Formula; Symmetry; System; Functional; Remark; Result
O_Si in NbSi₂(101̄2) (Si termination, depth 1.9 Å); -; oxygen relaxes away from the ideal site; r2SCAN+rVV10 on rescaled rev-vdW-DF2 geometries; "the same calculation in rev-vdW-DF2 missed its lab check on pure metals; metastable, as a structure with a displaced host atom lies lower"; "reaction energy for substituting O for Si, consuming H₂O(g) and releasing H₂(g) and Si(s) 1.57 eV; energy change on moving the impurity to this site from an equivalent site 4.1 Å below the surface -1.09 eV"
H-passivated Si(100)-2×1 surface made up of H–Si–Si–H dimers; -; band of the symmetric Hf-Cl stretch of Cl bonded to Hf (one mode per cell) at the reacting site after the step Si-H* + HfCl4 → Si-HfCl3* + HCl, cell covering 1.2 square nanometres; rev-vdW-DF2; "not checked against measurements; the product may have lower forms"; out-of-plane IR intensity per cell 5.6 km/mol
amorphous multicomponent oxide with In, Ga and Zn cations in a mole ratio of 3:2:1; -; "Ga atom (neighbours O at 1.81, 1.85, 1.90 and 1.90 Å; nearest metal In at 2.95 Å; 3.76 Å from the defect) at an O vacancy (charge +2; the missing O was bonded to 2 In and 2 Ga; nearest metals In at 2.2 Å, Ga at 2.2 Å, Ga at 2.3 Å, In at 2.4 Å and In at 3.0 Å)"; HSE06 ΔSCF on r2SCAN geometries; "not checked against measurements; a learned potential made the glass; includes a lasting rearrangement of the glass; without the cell's charged background, about 0.2 eV higher per unit of positive charge"; core-electron binding energy shift ΔCEBE of Ga 2p from the Ga mean in the defect-free film 0.76 eV
InGaZnO4; P2/m; Hf on In's site next to interstitial F, with its cations ordered, in its lowest form at each charge; r2SCAN; not checked against measurements; "minimum principal component of the elastic dipole tensor for q = 0 (positive = expansive) -0.1 eV; P_2 (q = 0), elastic dipole tensor eigenvalue with P_1 ≤ P_2 ≤ P_3 (positive for expansion) 4.7 eV; highest principal component of the elastic dipole tensor, P_max (charge state 0, positive for expansion of the host) 5.6 eV"
a-SiBCN (8 at.% H, Si₂₈B₂₄N₅₄C₈H₁₀ supercell); -; reaction B-C + H2O → B-OH + H-C of one molecule with one B-C bond, at one 1.42 Å bond picked for a low transition state, with the attacked B bonded to 1 N and 1 C, and the leaving C to 1 B and 2 Si at angles of 117° and 125° to the bond; r2SCAN+rVV10; "this method missed its lab check on reaction energies; the glass is a bond-switching model; this glass's gap and easiest reactions may be those of defects; the molecule splits at another bond first; the attacked bond doesn't fully break"; "ΔG of reaction at 25 °C, 1 bar per gas -1.55 eV; ΔG of reaction at 400 °C, 1 bar per gas -0.92 eV; ΔG of reaction at 900 °C, 1 bar per gas -0.10 eV"
gas-phase ion-pair formation e⁻ + HfBr(NMe2)2 → Hf(NMe2)2⁺ + Br⁻ + e⁻; -; -; ωB97M-V//ωB97X-D3(BJ); not checked against measurements; 0 K thermochemical threshold energy 7.03 eV
wurtzite AlN with 16.7% In on the cation sublattice; -; cell and ions relaxed to zero stress, one Al₄₀In₈N₄₈ SQS cell, single ferroelectric domain; HSE06; the same calculation in r2SCAN+rVV10 missed its lab check; "piezoelectric charge constant d33 5.1 pm/V; piezoelectric charge constant d31 -2.3 pm/V; piezoelectric charge constant d15 -3.4 pm/V; effective d33,f of a film clamped by its substrate, along c 3.79 pm/V"
splitting of chemisorbed AlH(CH₃) into adsorbed Al(CH₃) and a hydrogen adatom on Al-terminated Al₃Ta(110); -; -; harmonic transition-state theory on r2SCAN+rVV10//rev-vdW-DF2; the same calculation in rev-vdW-DF2 missed its lab check on barriers; "log10 k_f(200 °C) in s⁻¹ 6.2; log10 k_f(300 °C) in s⁻¹ 7.6; log10 k_f(400 °C) in s⁻¹ 8.6"
(110) face of bare molybdenum; -; ordered monolayer of the alkyne C8H6 (R-C≡CH → RCC* + ½ H2, R = phenyl), molecular coverage 3.58 nm⁻², 1 per periodic cell; rev-vdW-DF2; "this kind of calculation missed its lab check; such tilts were far too large"; off-normal tilt of the molecular chains 33 deg
reaction Al(CH3CH(CH2)CH3)3* → Al(CH3CH(CH2)CH3)2* + CH3CH(CH2)CH3* on Al/Ni-terminated NiAl(110) precovered with 12.2 Al per nm²; -; 1.64 nm² of surface per periodic cell; harmonic transition-state theory on RPBE//rev-vdW-DF2; may be too fast, as any rise to the separated fragments isn't counted; log10 of the reaction probability per incident gas molecule at 300 °C -11.1
the aqueous cleavage of the Si-O bond of SiH(OH)2-OSiH3 (a cluster model of hydrogen silsesquioxane) by acid hydrolysis with H3O⁺; -; 3 further explicit waters, etchant at 1 mol/L, associative path; r2SCAN-D4/SMD//B3LYP-D4; "this method missed its lab check; probably too high, as the hydronium must stay beside the bond"; "largest free energy barrier at 25 °C measured from the reactants or any preceding minimum 78.9 kJ/mol; log10 of the per-bond transition state theory rate in s⁻¹ at 25 °C in 1 M etchant -1.0"
dissociative electron attachment to gas-phase YH₂(NH₂) forming NH₂⁻ and YH₂; -; -; B2GP-PLYP-D3(BJ)//ωB97X-D3(BJ); not checked against measurements; 0 K thermochemical threshold energy 3.71 eV
gas-phase reaction Ru(chd)(CO)2 + Si(NH2)(OSiH3)3 → RuH(NHSi(OSiH3)3)(chd)(CO)2; -; "second reactant: a molecular model of an amino group on oxide; surface modeled: silicon oxynitride; chd: 1,3-cyclohexadiene"; PW6B95-D3(BJ)//ωB97X-D3(BJ); not checked against measurements; activation enthalpy at 298 K relative to the separated reactants on the singlet surface 65.9 kJ/mol
Ti₂AlC (titanium aluminum carbide); P6₃/mmc; -; r2SCAN; -; "average Bader atomic charge, Ti 1.45 e; average Bader atomic charge, Al -0.82 e; average Bader atomic charge, C -2.07 e"
bare ruthenium(0001); -; "reaction AlMe3 → C3H8Al* + H* (by C-H scission; AlMe3 = trimethylaluminium) at a full inhibitor layer of acetic acid (bound by AcOH → C2H3O2* + ½ H2; 7.6 per nm²), less one molecule per cell,, cell footprint 1.57 nm²"; r2SCAN+rVV10; "an unconfirmed saddle; the inhibitors move aside, over an unknown barrier"; "reacting C···H separation at the transition state 1.60 Å; reacting H···Ru separation at the transition state 1.64 Å; reacting C···Ru separation at the transition state 2.28 Å"
neutral complex [Hf(NH₂O)(OH)₃(H₂O)₂] in water; -; "distorted pentagonal bipyramidal, singlet, ligand bound by 1 O on N and 1 amine N; ligand, in any protonation state: hydroxylamine"; ωB97M-V/SMD//B3LYP-D4 with no outer waters; -; "Wiberg bond order from Hf to the ligand's O on N 0.62; Wiberg bond order of the Hf–N(amine) bond 0.38; min. Hf–O(hydroxo) Wiberg bond order (WBO) 0.68; maximum hafnium–hydroxide bond order (Wiberg) 0.75; lowest Hf–H2O bond order (Wiberg) 0.28; greatest Hf–O_w Wiberg index among the water ligands 0.30"